Computed values

r²SCAN run on Sn at the Σ13 (431)[1̄11] symmetric tilt grain boundary in bcc Mo, 1.01 nm² per solute atom (remark: not checked against measurements) finished: free-surface segregation energy from a substitutional site in bulk Mo (negative if bound) (solute at its most stable site on either fracture surface) = -2.72 eV